DFT results

compound; theory; remark; activation entropy at 298 K and 1 bar (from separated reactants, singlet path) [J/(mol K)]; zero-point contribution to the activation enthalpy (from separated reactants, singlet path) [kJ/mol]
the gas-phase ligand exchange RuCl4 + GeH4 → RuHCl3 + GeH3Cl; ωB97X-D3(BJ); "a ground state's spin is unsure; spin-contaminated"; -140.8; 7.4